First-principles data

crystal & space group & system & method & remark & result \\
\hline
HfMoN₂ & P-6m2 & -2.25% biaxial strain in (10-10), no Poisson relaxation & DFT-PBEsol & - & N(E) within ~0.2 eV of E_F 0.348 states/eV per atom; strain energy 27.02 meV/atom; average in-plane normal stress (+ tensile, − compressive) -18.13 GPa \\
TiSnS₂Se₂ & Cm & ε_[010] = -1.6%, uniaxial & DFT (r2SCAN) & - & N(E) within ~0.2 eV of E_F 0.183 states/eV per atom \\
BaZnSb₂ & P4/nmm & +2.4% biaxial strain in (001), no Poisson relaxation & DFT (r2SCAN) & doubtful & N(E) within ~0.2 eV of E_F 0.120 states/eV per atom \\
PtLi7 & Fm-3m & +2% biaxial strain in the (001) plane & hybrid DFT (HSE06) & doubtful: the k-mesh, or the interpolation on it, may be too coarse & N(E) within ~0.2 eV of E_F 0.253 states/eV per atom \\
Y₃RhAgPdGa₃ & P-6 & ε_[11-20] = -1.5%, uniaxial & DFT-PBEsol & - & N(E) within ~0.2 eV of E_F 0.799 states/eV per atom; strain energy 0.873 meV/atom; uniaxial stress (tension positive) -1.106 GPa \\
Ti₄PdCu & P4/mmm & keeping the Zr₄PdCu lattice & vdW-DF3-opt1 & - & N(E) within ~0.2 eV of E_F 0.852 states/eV per atom \\
ordered Mg₀.₅Zn₀.₅S₀.₅Se₀.₅ & P2/m & - & DFT-PBEsol & - & N(E) within ~0.2 eV of E_F 0.177 states/eV per atom \\
BaZn₂Si & R3m & - & DFT (r2SCAN) & - & N(E) within ~0.2 eV of E_F 0.438 states/eV per atom; average Fermi velocity 4.007 10⁵ m/s; Hill shear modulus 29.57 GPa; VRH Young's modulus 73.41 GPa; elastic stiffness c11 97.02 GPa; elastic stiffness c12 33.24 GPa \\
ordered LaMg₃Si₀.₅Ge₀.₅ & Amm2 & - & DFT-PBEsol & - & N(E) within ~0.2 eV of E_F 0.456 states/eV per atom \\
Mg₄Pt₂PdIn & R-3m & keeping the Mg₄Pt₂PdAg lattice & DFT (r2SCAN) & - & N(E) within ~0.2 eV of E_F 0.256 states/eV per atom; Hill shear modulus 41.07 GPa; VRH Young's modulus 110.9 GPa; elastic stiffness c11 204.5 GPa; elastic stiffness c12 95.13 GPa; elastic stiffness c13 69.74 GPa \\
Mo₅Rh₃Ni₂ & Cm & 10 GPa & hybrid DFT (HSE06) & - & N(E) within ~0.2 eV of E_F 0.608 states/eV per atom \\
CdI2-type TiTe₂ & - & ε_[11-20] = +0.5%, uniaxial & r²SCAN+rVV10 & - & N(E) within ~0.2 eV of E_F 0.418 states/eV per atom; average Fermi velocity 4.049 10⁵ m/s \\
NbW₈ & I4/mmm & +3% isotropic strain within the (001) plane & DFT (r2SCAN) & - & N(E) within ~0.2 eV of E_F 0.375 states/eV per atom; strain energy 47.97 meV/atom; average in-plane normal stress (+ tensile, − compressive) 15.48 GPa \\
Ni₅GaP & P4/mmm & - & HSEsol & - & N(E) within ~0.2 eV of E_F 0.099 states/eV per atom \\
γ-MoC & - & -0.75% isotropic strain within the (0001) plane & SCAN & - & N(E) within ~0.2 eV of E_F 0.194 states/eV per atom; average Fermi velocity 5.848 10⁵ m/s; strain energy 3.261 meV/atom; average in-plane normal stress (+ tensile, − compressive) -6.231 GPa \\
ordered Sn₂SiTe₀.₅Se₀.₅ & P-6m2 & - & HSE12 & - & N(E) within ~0.2 eV of E_F 0.318 states/eV per atom \\